Simulation summary

Compound & Space group & Case & Method & Remark & Result \\
\hline
tantalum chromium boride (Ta$_2$CrB$_6$) & P6/mmm & neutral $\mathrm{v_{Cr}}$ center, calculated in a cell of 36 atoms & DFT (LDA) & doubtful & total spin magnetic moment of the cell 0.190 μB; maximum site-projected spin moment 0.067 μB \\
ordered Mg$_{0.375}$Zn$_{0.625}$O & R3m & neutral $\mathrm{v_{Zn}}$ center (site 4 of 5), calculated in a cell of 48 atoms & WC & doubtful: the moment doesn't fit the electron count, so bands are partly filled on this k-mesh & total spin magnetic moment of the cell 1.831 μB; maximum site-projected spin moment 0.388 μB \\
Ca$_2$BiSbO$_6$ & R-3 & $\mathrm{W_{Sb}}$ center, 1 of 4 replaced & PBEsol+SOC & doubtful: the moment doesn't fit the electron count, so bands are partly filled on this k-mesh & total spin magnetic moment of the cell 0.647 μB; maximum site-projected spin moment 0.334 μB; max. abs. orbital moment on a single atom 0.130 μB \\
thortveitite-type zinc pyrovanadate & - & $\mathrm{Co_{V}}$ center, Co doping level: 16.7% & PBEsol+SOC & - & total spin magnetic moment of the cell 3.973 μB; maximum site-projected spin moment 2.292 μB; max. abs. orbital moment on a single atom 0.034 μB \\
Zn3Ga2Ge3N8 & P-4 & neutral Ga vacancy (site 2 of 2), 32-atom cell & DFT (LDA) & doubtful: the moment doesn't fit the electron count, so bands are partly filled on this k-mesh & total spin magnetic moment of the cell 1.624 μB; maximum site-projected spin moment 0.371 μB \\
potassium iron arsenide (KFeAs) & P4/nmm & $\mathrm{Cu_{Fe}}$ center, 1 of 8 replaced & mBEEF & doubtful & total spin magnetic moment of the cell 13.14 μB; maximum site-projected spin moment 2.267 μB \\
Hg$_2$Zn$_2$Se$_3$Te & R3m & neutral $\mathrm{v_{Zn}}$ center (site 2 of 2), calculated in a cell of 32 atoms & r²SCAN+D4 & doubtful & total spin magnetic moment of the cell 0.222 μB; maximum site-projected spin moment 0.063 μB \\
Mg$_2$SnGeN$_4$ & Pc & $\mathrm{Cu_{Mg}}$ center (site 1 of 2), Cu doping level: 12.5% & DFT (r2SCAN) & - & total spin magnetic moment of the cell 1 μB; maximum site-projected spin moment 0.548 μB \\
barium gallate & Ama2 & $\mathrm{Zn_{Ga}}$ center, 1 of 12 replaced & DFT (PBEsol) & - & total spin magnetic moment of the cell 1 μB; maximum site-projected spin moment 0.252 μB \\
AgC2N3 & Pnma & As substituting for C (site 2 of 2), 1 in 16 & PBEsol+D3(BJ) & - & total spin magnetic moment of the cell 1 μB; maximum site-projected spin moment 0.478 μB \\
barium indium vanadium fluoride (BaInVF$_6$) & P3m1 & neutral $\mathrm{Ba_{i}}$ center, calculated in a cell of 27 atoms & DFT (r2SCAN) & - & total spin magnetic moment of the cell 8 μB; maximum site-projected spin moment 2.170 μB \\
ZrSn$_4$S$_4$Se$_6$ & P3m1 & $\mathrm{Sb_{Se}}$ center (site 4 of 6), 1 of 18 replaced & r²SCAN+D3(BJ)-ATM & doubtful: the moment doesn't fit the electron count, so bands are partly filled on this k-mesh & total spin magnetic moment of the cell 0.750 μB; maximum site-projected spin moment 0.175 μB \\
ordered ZnS$_{0.75}$Se$_{0.25}$ & P6$_3$mc & $\mathrm{Bi_{Se}}$ center, 1 of 6 replaced & TASK & doubtful: the moment doesn't fit the electron count, so bands are partly filled on this k-mesh & total spin magnetic moment of the cell 0.750 μB; maximum site-projected spin moment 0.237 μB \\
GaAl$_4$P$_4$As & R3m & neutral $\mathrm{Ga_{As}}$ center, calculated in a cell of 70 atoms & hybrid DFT (HSE06) & doubtful & total spin magnetic moment of the cell 0.500 μB; maximum site-projected spin moment 0.059 μB \\
Fe-Ir compound FeIr$_7$ & I4/mmm & $\mathrm{Ru_{Fe}}$ center, 1 of 4 replaced & DFT (PBEsol) & doubtful & total spin magnetic moment of the cell 2.58 μB \\
hafnium vanadium fluoride (HfVF$_6$) & Fm-3m & $\mathrm{Nb_{V}}$ center, 1 of 4 replaced & r²SCAN+rVV10 & doubtful: a missing or small moment may come from starting with too little spin, or none & total spin magnetic moment of the cell 6 μB \\
sodium lithium hafnium oxide (Na$_2$Li$_2$HfO$_4$) & C2/m & neutral $\mathrm{v_{Na}}$ center, calculated in a cell of 27 atoms & DFT (r2SCAN) & - & total spin magnetic moment of the cell 1 μB; maximum site-projected spin moment 0.290 μB \\
GeSi$_2$N$_4$ & P2$_1$/m & $\mathrm{In_{Si}}$ center (site 1 of 2), 1 of 8 replaced & DFT (r2SCAN) & - & total spin magnetic moment of the cell 0.999 μB; maximum site-projected spin moment 0.201 μB \\
MgAl2O4 & Cmcm & V substituting for Mg, 1 in 10 & MS0 & - & total spin magnetic moment of the cell 3 μB; maximum site-projected spin moment 2.660 μB \\
H$_4$CoO$_2$Br$_2$ & C2/m & neutral $\mathrm{Co_{Br}}$ center, calculated in a cell of 27 atoms & DFT (r2SCAN) & - & total spin magnetic moment of the cell 11 μB; maximum site-projected spin moment 2.634 μB \\
sinoite (disilicon dinitride oxide) & - & $\mathrm{Cu_{Si}}$ center, 1 of 16 replaced & r²SCAN+rVV10 & doubtful: the cell isn't fully relaxed & total spin magnetic moment of the cell 3 μB; maximum site-projected spin moment 0.963 μB \\
cesium manganese selenide (Cs$_2$Mn$_3$Se$_4$) & Ibam & $\mathrm{Bi_{Mn}}$ center (site 1 of 2), 1 of 12 replaced & DFT (LDA) & not the ground state & total spin magnetic moment of the cell 54 μB; maximum site-projected spin moment 4.761 μB \\
Y3ScO6 & Cmc21 & neutral F interstitial, 40-atom cell & DFT (r2SCAN) & - & total spin magnetic moment of the cell 1 μB; maximum site-projected spin moment 0.151 μB \\
MgGeP2 & I-42d & Bi substituting for Mg, 1 in 10 & optB86b-vdW & - & total spin magnetic moment of the cell 0.915 μB; maximum site-projected spin moment 0.201 μB \\
wolframite-type magnesium tungstate & P2/c & $\mathrm{Ir_{W}}$ center, 1 of 8 replaced & DFT (r2SCAN) & - & total spin magnetic moment of the cell 3 μB \\
ZrSHBr & - & neutral Br vacancy in a sheet, 48-atom cell & DFT (LDA) & - & total spin magnetic moment of the cell 1 μB; maximum site-projected spin moment 0.264 μB \\
yttrium fluoroselenide & P4/nmm & neutral $\mathrm{v_{Y}}$ center, calculated in a cell of 24 atoms & DFT (PBEsol) & doubtful & total spin magnetic moment of the cell 0.108 μB; maximum site-projected spin moment 0.034 μB \\
V2Si2O7 & Fd-3m & F substituting for O (next to 4 V), 1 in 28 & hybrid DFT (HSE06) & - & total spin magnetic moment of the cell 17 μB; maximum site-projected spin moment 1.849 μB \\
lithium scandium iodide (LiScI$_4$) & C2/m & $\mathrm{Te_{I}}$ center (next to 1 Li and 2 Sc), 1 of 24 replaced & r²SCAN+D3(BJ)-ATM & - & total spin magnetic moment of the cell 1 μB; maximum site-projected spin moment 0.508 μB \\
selenium disulfide & P1 & $\mathrm{Sb_{Se}}$ center (site 1 of 2), 1 of 12 replaced & r²SCAN+D3(BJ) & - & total spin magnetic moment of the cell 1 μB; maximum site-projected spin moment 0.352 μB \\
alpha-SnS & Pnma & Ir substituting for Sn, 1 in 16 & SCAN+rVV10 & - & total spin magnetic moment of the cell 1.001 μB; maximum site-projected spin moment 0.491 μB \\
GeSi$_{11}$ & R3 & neutral $\mathrm{H_{i}}$ center, calculated in a cell of 48 atoms & hybrid DFT (HSE06) & doubtful & total spin magnetic moment of the cell 1 μB \\